Simulation summary

| Crystal | Space group | Functional | Result |
|---|---|---|---|
| Co-Au-Ag-Sn compound CoAuAgSn2 | P3m1, #156 | SCAN | electronic density of states near the Fermi level (within about 0.4 eV) 0.383 states/eV per atom; degree of spin polarisation around EF -21.02 %; maximum local spin moment 0.555 μB |
| AuCu4 | Immm | HSE06 | electronic density of states near the Fermi level (within about 0.4 eV) 0.225 states/eV per atom |